DFT results

HSE06-D3(BJ) on r²SCAN+rVV10 geometries run on one Si atom on free-standing graphene with a V6 pore formed by removing one hexagonal ring (remark: r2SCAN+rVV10 missed the one such barrier measured; the top is no saddle, but the path's highest minimum; partly strain, at r2SCAN+rVV10's lattice constant) finished: energy of the penetration transition state with respect to the isolated atom = -7.22 eV, ETS for crossing the sheet vs an adatom on the pristine sheet = -6.68 eV
PBEsol on r²SCAN geometries run on rhodium interstitial in amorphous Nb2O5, charge -1, Fermi level at the gap centre, ⟨lowest-energy site⟩ averaged over the simulation cells (remark: not checked against measurements; a learned potential made the glass; the glass settled further in some cells) finished: heat of solution relative to bulk Rh = 2.99 eV, E_sol (ref. free Rh atom) = -3.68 eV